DFT results

Formula & Symmetry & System & Method & Remark & Result & measured \\
\hline
YSc2InN4 & I4/mmm & (100) surface, 7.0 Å film & PBEsol & - & electron affinity (EA) 2.8 eV & - \\
hexagonal TaMoS4 & P-6m2 & As_S center (next to 3 Ta), 1 in every 16 substituted & SevenNet-0 (machine-learned potential) & doubtful: it includes the strain energy of another functional's geometry & substitution energy E_sub 1.4 eV & - \\
(10-10)-oriented wurtzite aluminium arsenide surface & - & film 7.0 angstroms in thickness & PBE & - & electron affinity (EA) 3.8 eV & AlAs (zincblende, F-43m): electron affinity = 3.51 eV (298 K) \\
monoclinic Ga5AlN3As3 & Pm & - & PBEsol & - & aggregate shear-wave velocity VS 3.065 km/s; Debye temperature from elastic wave velocities 402.0 K & - \\
antifluorite diiridium phosphide & - & - & RPBE & - & electronic DOS in a window of about ±0.2 eV centered on the Fermi energy 0.311 states/eV per atom; average Fermi velocity 9.576 10⁵ m/s & - \\
Ge2Sb4Se3Te5 & Cm & sheet, 2 layers & r2SCAN+rVV10 & - & cleavage energy Ecl 0.4 J m⁻² & - \\
orthorhombic GeS & Pnma & sheet, 1 layer & LDA & - & mh* (harmonic average over directions) 0.385 mₑ & - \\
CaMg3F8 & Pm-3m & - & HSE06@PBE & - & theoretical electronic band gap 8.6 eV & - \\
(11-20)-oriented rhombohedral Be3CdS3Se surface & R3m & film 7.2 angstroms in thickness & r2SCAN & - & theoretical electronic band gap 2.7 eV & - \\
hexagonal BiTaS4 & P-6m2 & Sn_Bi center, 1 in every 4 substituted & optB88-vdW & - & electronic DOS in a window of about ±0.4 eV centered on the Fermi energy 0.591 states/eV per atom & - \\
cubic ordered Na0.75Li1.25Se & P-43m & - & PBE & - & electron effective mass m* 0.27 mₑ & - \\
monoclinic InGa2Al3N6 & Cm & Ge_Ga center (site 2 of 2), 1 in every 6 substituted & PBE & - & a-axis length 11.89 Å; unit-cell edge length b 3.227 Å; c-axis length 7.736 Å; average nearest-neighbor distance at the 4-coordinate dopant site 1.916 Å; atomic volume change ΔΩ/Ω0 0.845 % & - \\
Fe2CuPdN & P4/mmm & - & PBE & - & magnetization M 1.1 Bohr magnetons per atom & - \\
MoSi2-type Hf2Cu & - & ε_biaxial = -0.8%, strain plane (001) & PBEsol & - & electronic DOS in a window of about ±0.4 eV centered on the Fermi energy 0.586 states/eV per atom & - \\
tetragonal MnFeNi & I4mm & - & PET-OMat-S (machine-learned potential) & not the ground state & lowest zone-center optical phonon frequency (negative if imaginary) 159.6 cm-1 & - \\
orthorhombic AuCuIn8 & C222 & - & PBE & - & electronic DOS in a window of about ±0.2 eV centered on the Fermi energy 0.393 states/eV per atom & - \\
ScBC & P63/mmc & neutral C interstitial, 24-atom cell, from the pure elements & SevenNet-0 (machine-learned potential) & - & defect formation energy 2.9 eV & - \\
(110)-oriented monoclinic CoAuSb4 surface & P2/m & film 6.3 angstroms in thickness & PBE & - & theoretical electronic band gap 0.0 eV & - \\
tetragonal BaCr2As2 & I4/mmm & Mn_Cr center, 1 in every 10 substituted & PBEsol & not the ground state & a-axis length 3.943 Å; c-axis length 13.08 Å; average nearest-neighbor distance at the 4-coordinate dopant site 2.403 Å; atomic volume change ΔΩ/Ω0 -0.419 % & - \\
(11-20)-oriented rhombohedral ordered KCl0.5Br0.5 surface & R-3m & film 6.9 angstroms in thickness & PBE & - & E_surf 0.2 J m⁻² & - \\
tetragonal ordered Ge0.5Si0.5O2 & P-421m & Ga_Ge center, 1 in every 4 substituted & r2SCAN & - & a-axis length 4.307 Å; c-axis length 5.591 Å; average nearest-neighbor distance at the 6-coordinate dopant site 1.936 Å; atomic volume change ΔΩ/Ω0 1.110 % & - \\
(010)-oriented orthorhombic CsRbCu2O4 surface & Amm2 & film 5.1 angstroms in thickness & PBEsol & - & ⟨dNN⟩ 2.047 Å; slab thickness d between the centres of the outermost atoms 3.558 Å; minimum nearest-neighbour distance 1.820 Å & - \\
rhombohedral barium titanium oxide & R3m & Va_Ti^0 center, 35-atom cell, μi = μi(pure element) & PBE & doubtful: it includes the strain energy of another functional's geometry & defect formation energy 13.9 eV & - \\
tetragonal FeCo4 & I4/mmm & - & PBE & - & elastic tensor component C13 164.7 GPa; elastic tensor component C33 276.3 GPa; elastic tensor component C44 114.5 GPa; largest local spin magnetic moment μ_spin 2.575 μB; Poisson's ratio (Voigt–Reuss–Hill average) 0.314; polycrystalline longitudinal elastic wave velocity vl 5.994 km/s & - \\